Simulation summary

Compound; Symmetry; System; Method; Remark; Result
C10H4Cl5NO2S; P-1; -2% uniaxial strain along [001]; r2SCAN+D3(BJ); without LO-TO splitting; top optical phonon 3206 cm⁻¹
TaCoNi; Cmcm; -; DFT-LDA; -; volume 12.3 Å³ per atom
trigonal CsKGe₂P₂; P3m1, No. 156; -; LAK; -; median energy of the optical transitions 4.261 eV
β-NaFeO2-type MgSiN₂; -; at 4 GPa; MN15; -; "onset of strong absorption (10 per μm) 8.484 eV; reflectance at 589 nm 9.049 %; refractive index at 589 nm 1.861; extinction coefficient at 589 nm 0.000; refractive index at 193 nm 2.090; extinction coefficient at 193 nm 0.000"